Calculated properties

Task: estimate the r²SCAN+rVV10 result for hexagonal Cr2AlC(0001)/rhombohedral InF3(01-12), coincidence cell 2 (remark: this method failed a lab check: work of separation).
Answer: ideal work of separation 2.49 J m-2

Task: estimate the r²SCAN+rVV10 with HSE06 band edges result for P63/mmc Pm(0001) on P-3m1 SnS2(0001) (remark: this method failed a lab check: a barrier's change between two metals on one substrate; 4f levels left out).
Answer: Schottky barrier height for electrons 0.983 eV and Schottky barrier height for holes 1.30 eV

Task: estimate the r²SCAN+rVV10 with HSE06 band edges result for CuPd(110) on Nb2O5(110) (B-type pentoxide structure).
Answer: Schottky barrier height for electrons 1.45 eV

Q: What does r²SCAN+rVV10 with HSE06 band edges give for C2/m CuAl(11-2) on P-3m1 SrZn2As2(10-11) (remark: this method failed a lab check: a barrier's change between two metals on one substrate)?
A: The Schottky barrier height for electrons is 0.757 eV and the Schottky barrier height for holes is 0.330 eV.

Task: estimate the r²SCAN+rVV10 result for monoclinic Ta2O5(100)/hexagonal WS2(0001).
Answer: ideal work of separation 0.383 J m-2, d_min (film–substrate) 2.96 angstrom and interfacial dipole energy 0.127 eV

Q: What does r²SCAN+rVV10 give for Fm-3m Cu(100) on P63mc ZnS(10-10), fit 3 (remark: this method failed a lab check: work of separation)?
A: The ideal work of separation is 1.34 J m-2.

Task: estimate the r²SCAN+rVV10 with HSE06 band edges result for the monoclinic Pt3Si(10-1)/tetragonal BaTiO3(110) interface (remark: this method failed a lab check: a barrier's change between two metals on one substrate).
Answer: Schottky barrier height for electrons 0.123 eV and Schottky barrier height for holes 3.16 eV

Q: What does r²SCAN+rVV10 with HSE06 band edges give for 1L-Bi2Se3 in contact with WSi2(110) (remark: the sheet didn't stay whole; this method failed a lab check: a barrier's change between two contacts, against spectra)?
A: The Schottky barrier height for holes is 1.60 eV.